DFT results

Formula & Space group & Case & Functional & Remark & Result & measured \\
\hline
Cr7Ca8AsF40 & P-1 & - & r2SCAN+U & - & D_calc 3.14 g/cm³; decomposition energy ΔE_d (compound minus competing phases) 34 meV/atom & - \\
DyGaO3 & Pnma & (121) surface & r2SCAN & 4f levels left out & E_vac − E_VBM 6.64 eV & - \\
MnPt5Sn & P4/mmm & neutral Mn vacancy & r2SCAN & - & total magnetic moment difference (cell with one vacancy minus perfect cell) -4.67 μB & - \\
SbTe5 & P2/m & - & r2SCAN+D4 & - & magnetic moment per atom 0.00 μ_B/atom & - \\
PdK6Ge2 & R-3m & - & r2SCAN & - & formation energy -0.07 eV/atom & - \\
K2AgVS4 & Fddd & - & r2SCAN+rVV10 & - & formation energy -1.11 eV/atom & - \\
Ag2Ta4O11 & R-3c & - & HSE06 & - & magnetic moment per atom 0.00 μ_B/atom & - \\
Ti8BN7 & Fm-3m & - & r2SCAN & - & V/N 9.7 Å3/atom & - \\
Zr4PbSe8 & R-3m & - & r2SCAN+rVV10 & - & shear modulus 26 GPa; Young's modulus E 65 GPa & - \\
Mo8Zr3SiO32 & C2 & - & r2SCAN & - & high-frequency dielectric constant ε_∞ (r2SCAN) 4.49 & - \\
ZrO2 & Pca21 & - & SCAN & - & formation energy -3.77 eV/atom & ZrO2 (baddeleyite, P21/c): formation enthalpy = -1100.6 kJ/mol (298 K) \\
Al4Ag8Pr & I4/mmm & - & r2SCAN & 4f moments left out & magnetic moment per atom 0.00 μ_B/atom & - \\